Computed values

Q: What does r2SCAN give for an In atom (bonded to 6 O; to 5 O without the defect; 3.81 Å from the defect) at an O vacancy holding one H (charge +1; as H on metal; the missing O was bonded to 2 Ga and 1 Zn; nearest metals Ga at 1.7 Å, Zn at 1.9 Å, Ga at 2.1 Å, Ga at 2.9 Å and In at 3.5 Å) in amorphous InGaZnO_x (In/Ga/Zn molar ratio 1/3/2) (remark: not checked against measurements; a learned potential made the glass; without the cell's charged background, about 0.2 eV higher per unit of positive charge; with the core hole its sign may differ)?
A: The ΔEB(In 1s, initial state) with respect to the pristine-film In average is 0.18 eV and the initial-state In 1s core-level binding energy shift relative to the same atom in the defect-free structure is 0.08 eV.